Computed values

## K4Au2Se (I4/mmm)
HSE06 results
calculated band gap: 1.51 eV

## Sr3IrO6 (No. 206)
HSE06 results
calculated band gap: 2.19 eV

## CrSnF7 (No. 74)
r²SCAN results
calculated band gap: 3.30 eV

## Sr3Mg3Sb4 (No. 220), start: r²SCAN
GW (G0W0@r2SCAN) results
calculated band gap: 1.56 eV